Simulation summary

r²SCAN+rVV10, for the best-conducting or the mean polarisation gives Bi3PTe2 (C2/c) an energy ħω_pl of the lowest plasma resonance (highest-conductivity or mean polarisation) of 16.09 eV.
r²SCAN, for the best-conducting or the mean polarisation predicts that monoclinic C5Ta5Zr (C2/m, no. 12) (remark: above a zero of ε1 at 1.66 eV that is too damped to count) has an energy ħω_pl of the lowest plasma resonance (highest-conductivity or mean polarisation) of 23.08 eV.
r²SCAN, for the best-conducting or the mean polarisation predicts that hexagonal GeHfMn (P-62m, no. 189) (remark: above a zero of ε1 at 1.15 eV that is too damped to count) has an energy ħω_pl of the lowest plasma resonance (highest-conductivity or mean polarisation) of 18.43 eV.
r²SCAN, for the best-conducting or the mean polarisation gives orthorhombic CaCu10Mg (Pmmm, no. 47) an energy ħω_pl of the lowest plasma resonance (highest-conductivity or mean polarisation) of 7.84 eV.
r²SCAN, for the best-conducting or the mean polarisation gives monoclinic NiSr4Zn3 (Pm, no. 6) (wavelength: 555, thickness: 200) an energy ħω_pl of the lowest plasma resonance (highest-conductivity or mean polarisation) of 5.49 eV.
r²SCAN+rVV10, for the best-conducting or the mean polarisation gives orthorhombic Au2Ba3O (Cmcm, no. 63) an energy ħω_pl of the lowest plasma resonance (highest-conductivity or mean polarisation) of 2.11 eV.
r²SCAN, for the best-conducting or the mean polarisation predicts that Ti2GaC MAX phase (P63/mmc) (remark: above a zero of ε1 at 1.19 eV that is too damped to count) has an energy ħω_pl of the lowest plasma resonance (highest-conductivity or mean polarisation) of 16.60 eV.
r²SCAN, for the best-conducting or the mean polarisation gives triclinic C4Zr5 (P-1, no. 2) (remark: above a zero of ε1 at 0.80 eV that is too damped to count) an energy ħω_pl of the lowest plasma resonance (highest-conductivity or mean polarisation) of 16.68 eV.
r²SCAN, for the best-conducting or the mean polarisation gives monoclinic ordered Mg1.5Zn0.5Ag3 (P2_1/m, no. 11) an energy ħω_pl of the lowest plasma resonance (highest-conductivity or mean polarisation) of 7.73 eV.
PBEsol, for the best-conducting or the mean polarisation predicts that orthorhombic CaMg4Zn (Pmma, no. 51) (wavelength: 300, thickness: 10) has an energy ħω_pl of the lowest plasma resonance (highest-conductivity or mean polarisation) of 10.32 eV.
r²SCAN+rVV10, for the best-conducting or the mean polarisation gives monoclinic S7Tm5 (C2/m, no. 12) an energy ħω_pl of the lowest plasma resonance (highest-conductivity or mean polarisation) of 1.28 eV.
r²SCAN, for the best-conducting or the mean polarisation gives orthorhombic FePd5 (Cmmm, no. 65) an energy ħω_pl of the lowest plasma resonance (highest-conductivity or mean polarisation) of 7.79 eV.
r²SCAN, for the best-conducting or the mean polarisation predicts that Fe5Zn4 (I4/mmm) has an energy ħω_pl of the lowest plasma resonance (highest-conductivity or mean polarisation) of 15.28 eV.
PBEsol, for the best-conducting or the mean polarisation gives cubic CoGePb (F-43m, no. 216) (wavelength: 555, thickness: 200) (remark: above a zero of ε1 at 2.14 eV that is too damped to count) an energy ħω_pl of the lowest plasma resonance (highest-conductivity or mean polarisation) of 14.63 eV.
r²SCAN, for the best-conducting or the mean polarisation gives monoclinic Pt2Sb3Tl (Pm, no. 6) an energy ħω_pl of the lowest plasma resonance (highest-conductivity or mean polarisation) of 15.70 eV.
r²SCAN, for the best-conducting or the mean polarisation predicts that tetragonal Au3CaSi (P4/nmm, no. 129) (remark: above a zero of ε1 at 7.21 eV that is too damped to count) has an energy ħω_pl of the lowest plasma resonance (highest-conductivity or mean polarisation) of 11.41 eV.
r²SCAN, for the best-conducting or the mean polarisation predicts that orthorhombic AlCY (Cmcm, no. 63) (wavelength: 1550, thickness: 10) (remark: above a zero of ε1 at 1.10 eV that is too damped to count) has an energy ħω_pl of the lowest plasma resonance (highest-conductivity or mean polarisation) of 16.66 eV.
PBEsol, for the best-conducting or the mean polarisation predicts that hexagonal CuGa3Ti5 (P6_3/mcm, no. 193) (wavelength: 555, thickness: 200) (remark: above a zero of ε1 at 1.77 eV that is too damped to count) has an energy ħω_pl of the lowest plasma resonance (highest-conductivity or mean polarisation) of 16.33 eV.
r²SCAN+rVV10, for the best-conducting or the mean polarisation gives orthorhombic MoNb8 (Fmmm, no. 69) (remark: above a zero of ε1 at 2.40 eV that is too damped to count) an energy ħω_pl of the lowest plasma resonance (highest-conductivity or mean polarisation) of 10.82 eV.
r²SCAN, for the best-conducting or the mean polarisation predicts that hexagonal Ho5Tl4 (P6_3/mcm, no. 193) (remark: above a zero of ε1 at 0.53 eV that is too damped to count) has an energy ħω_pl of the lowest plasma resonance (highest-conductivity or mean polarisation) of 11.47 eV.
r²SCAN, for the best-conducting or the mean polarisation predicts that monoclinic PrY3Zn2 (P2_1/m, no. 11) (remark: above a zero of ε1 at 0.95 eV that is too damped to count) has an energy ħω_pl of the lowest plasma resonance (highest-conductivity or mean polarisation) of 12.30 eV.
r²SCAN, for the best-conducting or the mean polarisation predicts that orthorhombic CoGe8Sc4 (Pmm2, no. 25) (remark: above a zero of ε1 at 1.73 eV that is too damped to count) has an energy ħω_pl of the lowest plasma resonance (highest-conductivity or mean polarisation) of 16.68 eV.
r²SCAN, for the best-conducting or the mean polarisation predicts that orthorhombic Cu5P3Sr (Cmcm, no. 63) (wavelength: 633, thickness: 10) (remark: above a zero of ε1 at 1.71 eV that is too damped to count) has an energy ħω_pl of the lowest plasma resonance (highest-conductivity or mean polarisation) of 16.15 eV.
r²SCAN+rVV10, for the best-conducting or the mean polarisation gives Sc3Mg2Zr (P4/mmm) an energy ħω_pl of the lowest plasma resonance (highest-conductivity or mean polarisation) of 13.14 eV.